Compound  System  Functional  Remark  Result
In-Zn-O in the amorphous phase (In:Zn at. ratio 1:5)  O atom (of a hydroxyl; neighbours Zn at 2.02 Å (which has 4 O), Zn at 2.04 Å (4 O), Zn at 2.20 Å (5 O); H at 0.972 Å; 0.97 Å from the defect) at interstitial H (charge +1; as a hydroxyl; nearest metals Zn at 2.4 Å, Zn at 2.4 Å, Zn at 2.6 Å, Zn at 2.7 Å and Zn at 2.7 Å)  HSE06 on r²SCAN geometries  such values missed their lab check; a learned potential made the glass  ¹⁷O quadrupole coupling C_Q (eQV_zz/h) -6.41 MHz; asymmetry parameter η of the electric field gradient tensor 0.51
In-Ga-O in the amorphous phase (In:Ga at. ratio 1:2)  O atom (bonded to 3 Ga; 3.22 Å from the defect) at an O vacancy holding two H (charge +2; as one H on metal and a hydroxyl; the missing O was bonded to 4 Ga; nearest metals Ga at 1.8 Å, Ga at 2.0 Å, Ga at 2.2 Å, Ga at 2.2 Å and Ga at 3.3 Å)  r2SCAN meta-GGA  such values missed their lab check; a learned potential made the glass  ¹⁷O quadrupole coupling C_Q (eQV_zz/h) 4.89 MHz; asymmetry parameter η of the electric field gradient tensor 0.36
In-Ga-Zn oxide (amorphous, 1:1:2 metal atomic ratio)  O atom (bonded to 2 In and 2 Zn at 2.02 to 2.26 Å), sample 2, generated by quenching, no defect introduced  r²SCAN with semicore states  such values missed their lab check; a learned potential made the glass; the sign means little, as η is near 1  ¹⁷O quadrupole coupling C_Q (eQV_zz/h) 3.07 MHz
In-Ga-Zn oxide (amorphous, 4:2:3 metal atomic ratio)  O atom (bonded to 1 In, 2 Ga and 1 Zn; 2.81 Å from the defect) at an O vacancy holding two H (charge +2; as one H on metal and a hydroxyl; the missing O was bonded to 1 In, 1 Ga and 2 Zn; nearest metals Ga at 1.8 Å, Zn at 2.1 Å, In at 2.5 Å, Zn at 2.9 Å and Zn at 3.5 Å)  r2SCAN meta-GGA  such values missed their lab check; a learned potential made the glass  ¹⁷O quadrupole coupling C_Q (eQV_zz/h) 4.25 MHz; asymmetry parameter η of the electric field gradient tensor 0.51